Task: estimate the DFT-r2SCAN result for Pt₃Fe₂V₃ (space group Immm).
Answer: ΔHf -0.44 eV per atom

Task: estimate the DFT-r2SCAN result for Gd₆C₂O₃N (space group C2/m).
Answer: ΔHf -2.06 eV per atom

Q: What does DFT-r2SCAN give for NiPuC₂ (space group Amm2)?
A: The smallest carbon–carbon separation d_min is 1.38 angstrom, the first-neighbor distance r(Ni–C) is 1.95 angstrom and the first-neighbor distance r(Pu–C) is 2.69 angstrom.

Experimentally, CoNi3 (Fm-3m) has an ordered moment of 1.9 μB (for Co, neutron diffraction).
Task: estimate the DFT-r2SCAN result for CoNi3 (space group Imm2).
Answer: site-projected magnetic moment of Co 2.03 μ_B

Task: estimate the DFT-r2SCAN result for TiIr (space group Pm-3m).
Answer: first-neighbor distance r(Ti–Ir) 2.69 angstrom

Q: What does DFT-r2SCAN give for VAl5 (space group P6322)?
A: The average Bader volume of V is 14.0 Å³ and the average Bader volume of Al is 15.3 Å³.

Q: What does DFT-r2SCAN give for PrRhSn (space group P-62m)?
A: The R(450 nm) is 46 %, the R(550 nm) is 55 %, the R(633 nm) is 47 % and the R(650 nm) is 46 %.

Task: estimate the r²SCAN+rVV10 result for InAgI₄ (space group I4̄).
Answer: Vzz at the Ag nucleus 0.33 ×10²¹ V/m², Ag quadrupolar asymmetry parameter ηQ 0.00, Vzz at the In nucleus 1.13 ×10²¹ V/m², In quadrupolar asymmetry parameter ηQ 0.00, In NQCC (absolute value) 21.1 MHz and In NQR frequency ν_NQR (highest line) 3.51 MHz

Q: What does DFT-r2SCAN give for Zn₃Rh₅ (space group Cmmm)?
A: The bare Drude plasma energy is 3.59 eV, the lowest principal unscreened plasma frequency is 3.36 eV, the lowest plasmon frequency is 19.13 eV, the quasi-static Q_LSPR (−ε1/ε2) at 633 nm is 0.55, the fraction of incident sunlight absorbed by an opaque specimen is 31 % and the luminous transmittance T_lum for a 10 nm thin film is 20 %.

Q: What does DFT-r2SCAN give for MnFeGe (space group Pnma)?
A: The first-neighbor distance r(Mn–Ge) is 2.53 angstrom and the first-neighbor distance r(Fe–Ge) is 2.57 angstrom.

Q: What does r²SCAN+rVV10 give for Cs2LiCeAt6 (space group Fm-3m)?
A: The energy above hull (E_hull) is 13 meV atom⁻¹, the volumetric mass density is 5.88 g/cm^3 and the formation energy with SOC is -1.302 eV per atom.

Task: estimate the DFT-r2SCAN result for AlGa₃Mg₄Sr₂ (space group P4̄m2).
Answer: hyperbolic window width 0.00 eV and mean interband ε″ (800–2500 nm) 28

Task: estimate the r²SCAN+SOC result for CrMnRu2 (space group Amm2).
Answer: magnetic anisotropy constant K 2.40 MJ/m³ and magnetocrystalline anisotropy (MCA) 0.40 meV per magnetic atom

Task: estimate the r²SCAN+rVV10 result for AuPt₂Ba₆ (space group P3̄1m).
Answer: σ_abs/V for a small spherical nanoparticle in water at λ = 400–700 nm 43 μm²/μm³ and σ_abs/V for a small spherical nanoparticle in water at λ = 700–1350 nm 9.0 μm²/μm³

Task: estimate the DFT-r2SCAN result for β-potassium silyl (space group Pnma).
Answer: elastic constant C11 27.7 GPa, elastic constant C12 9.3 GPa, elastic constant C13 6.1 GPa, elastic constant C22 21.7 GPa, elastic constant C23 6.5 GPa and elastic constant C33 29.0 GPa

Task: estimate the DFT-r2SCAN result for Nb₃Sc₂Si₄ (space group P2₁/c).
Answer: number of 3d electrons per scandium atom in filled states 1.9, Sc 3d-band center vs. EF (occupied states) -1.83 eV, number of 4d electrons per niobium atom in filled states 4.4, Nb 4d-band center vs. EF (occupied states) -2.31 eV, number of 3p electrons per silicon atom in filled states 2.9 and Si 3p-band center vs. EF (occupied states) -3.17 eV

Task: estimate the DFT-r2SCAN result for AlMgBa (space group I4/mmm).
Answer: first-neighbor distance r(Mg–Al) 2.89 angstrom and first-neighbor distance r(Ba–Al) 3.67 angstrom

Task: estimate the r²SCAN+rVV10 shifted to the HSE06 gap result for V₂BaK₄S₈ (space group Ibam).
Answer: computed absorption onset relative to the band gap 0.07 eV, E_onset (direct absorption, α = 10/μm) 2.77 eV, optical absorption coefficient for vertical transitions at a wavelength of 589 nm 0.00 per μm and limiting efficiency of a 0.5-micrometre-thick solar cell based on the direct absorption spectrum 10.8 %

Task: estimate the DFT-r2SCAN result for LaBi₆O₂₀P₄ (space group P1̄).
Answer: number of 5d electrons per lanthanum atom in filled states 1.0, centre of gravity of the occupied La 5d states with respect to the top of the valence band -5.92 eV, number of 4f electrons per lanthanum atom in filled states 0.2, centre of gravity of the occupied La 4f states with respect to the top of the valence band -4.68 eV, number of 6s electrons per bismuth atom in filled states 1.8 and centre of gravity of the occupied Bi 6s states with respect to the top of the valence band -10.67 eV

Q: What does DFT-r2SCAN give for CoMn₄Ti₅ (space group P4/mmm)?
A: The computed electronic band gap is 0.00 eV.

Task: estimate the DFT-r2SCAN result for AuPt₆Fe (space group P4/mmm).
Answer: elastic constant C11 302 GPa, elastic constant C12 220 GPa, elastic constant C13 205 GPa, elastic constant C33 303 GPa, elastic constant C44 76.8 GPa and elastic constant C66 97.9 GPa

Task: estimate the DFT-r2SCAN result for CrErB₄ (space group Pbam).
Answer: largest local spin moment inside an atomic sphere, neglecting 4f moments 1.59 μ_B and energy by which the best altermagnetic configuration is favored over the best non-altermagnetic one -192 meV per magnetic atom

Q: What does r²SCAN+U give for Ni₂ZnO₄ (space group I4₁/a)?
A: The energy above hull (E_hull) is 0.0 meV atom⁻¹ and the volumetric mass density is 5.95 g/cm^3.

Task: estimate the DFT-r2SCAN result for NaScSe₂O₆ (space group Pnma).
Answer: energy above hull (E_hull) 0.0 meV atom⁻¹, energy of cohesion 4.58 eV per atom and volumetric mass density 3.73 g/cm^3